Crystal  Space group  System  Method  Remark  Substitution energy [eV]
W2FeB2  P4/mbm  C substituting for B, 1 in 12  LDA  doubtful: it includes the strain energy of another functional's geometry  1.9